Formula & Symmetry & Case & Theory & Remark & Formation energy [eV/atom] & lab value \\
\hline
PbTiCSn & P3m1 & - & PET-OMat-S (machine-learned potential) & - & 0.5 & - \\
ZnAl2P2I2 & C2 & - & MACE-MPA-0 (machine-learned potential) & - & -0.4 & - \\
ordered PtS₁.₂₅Se₀.₇₅ & Cm & - & MACE-MPA-0 (machine-learned potential) & - & -0.4 & - \\
Pb₂ZrTiO₆ & P4mm & - & GGA-PBE & - & -2.4 & - \\
HfNbTi₂O₈ & P-4m2 & - & MACE-MPA-0 (machine-learned potential) & - & -3.1 & - \\
η2-AlCu & - & - & DFT-LDA & - & -0.3 & formation enthalpy -9.8 kcal/mol, or -0.212 eV/atom (298 K) \\
ordered Sn₀.₅Si₀.₅C & P3m1 & - & GGA-PBEsol & doubtful: it includes the strain energy of another functional's geometry & 0.4 & - \\
SrMgHfTiO₆ & F-43m & - & r²SCAN & - & -3.2 & - \\
Co₇Si₄ & P-6m2 & ferromagnetic order & r²SCAN & doubtful: it includes the strain energy of another functional's geometry & -0.2 & - \\
NbSn2 & Fddd & - & MACE-MPA-0 (machine-learned potential) & - & -0.2 & - \\
TiTaWSi₆ & P2 & - & WC & doubtful: it includes the strain energy of another functional's geometry & -0.5 & - \\
Li2SrTa2S7 & I4/mmm & - & r2SCAN+SOC & doubtful: it includes the strain energy of another functional's geometry & -1.3 & - \\
VTa₅C₆ & P-3m1 & - & GGA-PBE & doubtful: it includes the strain energy of another functional's geometry & -0.6 & - \\
rock-salt CdS & Fm-3m & - & PBE+D3(BJ) & - & -0.6 & CdS (P63mc): formation enthalpy -159.1 kJ/mol (298 K) \\
HgMn2SeTe2 & P3m1 & - & SevenNet-l3i5 (machine-learned potential) & not the ground state & -0.2 & - \\
NiCoC₂O₆ & R-3 & - & GGA-PBEsol & doubtful: it includes the strain energy of another functional's geometry & -1.1 & - \\
InAlS₃ & P6₃/mmc & - & GGA-PBE & doubtful: it includes the strain energy of another functional's geometry & -0.7 & - \\
YLuO₃ & P3m1 & - & r²SCAN & doubtful: it includes the strain energy of another functional's geometry & -3.8 & - \\
ordered W₀.₆Mo₀.₄ & C2/m & - & PET-MAD-S 1.6 (machine-learned potential) & - & 0.0 & - \\
VTaNb₂N₄ & P3m1 & - & GGA-PBEsol & - & -1.3 & - \\
BaPbZr2O6 & Amm2 & - & GGA-PBEsol & - & -3.0 & - \\
Al2GeSiO7 & Cm & - & GGA-PBEsol & - & -2.6 & - \\
InAlO₃ & C2/m & - & GGA-PBEsol & doubtful: it includes the strain energy of another functional's geometry & -2.3 & - \\
TiPtSe4 & P2/m & - & MACE-MPA-0 (machine-learned potential) & doubtful: it includes the strain energy of another functional's geometry & -0.6 & - \\
ZrVSi₂ & R-3m & - & PET-MAD-S 1.6 (machine-learned potential) & doubtful: it relaxed to a cell whose proportions differ from the given one's by over 8% & -0.4 & - \\
Ti12In2TlSn & P-6m2 & - & DFT-LDA & doubtful: it includes the strain energy of another functional's geometry & -0.2 & - \\
ZrNi₃Si₈ & C222 & - & GGA-PBEsol & - & -0.2 & - \\
LaScCO & R3m & - & r²SCAN & doubtful: it includes the strain energy of another functional's geometry & -1.8 & - \\
AuAlPCl & R3m & - & PBE+D3(BJ) & - & -0.3 & - \\
Cu₂AsF & P-4m2 & - & PBE+D3(BJ) & doubtful: it relaxed to a cell whose proportions differ from the given one's by over 8% & -0.3 & - \\
VNbO₄ & Cmmm & - & DFT-LDA & doubtful: it includes the strain energy of another functional's geometry & -2.8 & - \\
WCrSiN & Pmm2 & - & r2SCAN+rVV10 & doubtful: it includes the strain energy of another functional's geometry & -0.2 & - \\